First-principles data

Crystal, System, Theory, Remark, Energy relative to AbbA BaC stacking [meV per unit cell], Interlayer spacing between the facing atomic planes [Å], Electrostatic potential step (vacuum above minus below) [mV]
monolayer HfSe₂ on monolayer GaSe in antiparallel AbbA AcB stacking, "anion positions in capital letters, lowest plane first, strained to remove the lattice mismatch", LDA, not checked against measurements, 50.64, 3.649, -158.1